First-principles data

r2SCAN gives tetragonal NdPt2Ge2 (P4/nmm) a reflectance (450 nm) of 39 %, a reflectance (550 nm) of 44 %, a reflectance (633 nm) of 55 % and a reflectance (650 nm) of 56 %. r2SCAN gives monoclinic CaP3 (C2/m) a reflectance (450 nm) of 39 %, a reflectance (550 nm) of 36 %, a reflectance (633 nm) of 35 % and a reflectance (650 nm) of 35 %. r2SCAN gives orthorhombic Ni2SnAs (Pmmn) a reflectance (450 nm) of 43 %, a reflectance (550 nm) of 53 %, a reflectance (633 nm) of 60 % and a reflectance (650 nm) of 60 %. r2SCAN predicts that hexagonal LaFeNi3Cu (P-6m2) has a reflectance (450 nm) of 58 %, a reflectance (550 nm) of 60 %, a reflectance (633 nm) of 64 % and a reflectance (650 nm) of 64 %. r2SCAN predicts that hexagonal TmAgPb (P-62m) has a reflectance (450 nm) of 55 %, a reflectance (550 nm) of 53 %, a reflectance (633 nm) of 50 % and a reflectance (650 nm) of 49 %. r2SCAN predicts that orthorhombic SrPdAs2 (Cmcm) has a reflectance (450 nm) of 33 %, a reflectance (550 nm) of 49 %, a reflectance (633 nm) of 56 % and a reflectance (650 nm) of 57 %. r2SCAN predicts that hexagonal Pd3Zn (P63/mmc) has a reflectance (450 nm) of 55 %, a reflectance (550 nm) of 57 %, a reflectance (633 nm) of 60 % and a reflectance (650 nm) of 61 %. r2SCAN gives cubic Mg2PtAg (Fm-3m) a reflectance (450 nm) of 68 %, a reflectance (550 nm) of 61 %, a reflectance (633 nm) of 81 % and a reflectance (650 nm) of 83 %.